r2SCAN on r2SCAN+rVV10 geometries predicts that a surface Ru atom (bonded to 9 Ru, and to P of the adsorbate; 1.2 Å below the adsorbate-free surface's top heavy atom; one of 2 alike) beside reacted PCl3 (split into ClP (on O and Ru) and 2 × Cl (on Ru)) on (2×2)-O/Ru(0001) (0.25 ML, hcp hollow) (adsorption density 0.99 nm⁻²) (remark: other products may be lower) has a Q_Bader of Ru (ground state) of -0.03 e, an atoms-in-molecules (AIM) charge on Ru with the core vacancy present and its charge counted of -0.34 e and a difference between the highest and lowest initial-state Ru 3d5/2 shifts of like atoms of 0.05 eV.
r2SCAN on r2SCAN+rVV10 geometries gives a surface Ru atom (bonded to H, 6 Al and 4 Ru, and to C and In of the adsorbate; 0.2 Å above the adsorbate-free surface's top heavy atom; one of 2 alike) beside intact adsorbed InMe3 on clean RuAl(110) surface (adsorption density 1.00 nm⁻²) (remark: at best metastable, as a reacted form is lower) a Q_Bader of Ru (ground state) of -1.44 e and an atoms-in-molecules (AIM) charge on Ru with the core vacancy present and its charge counted of -1.30 e.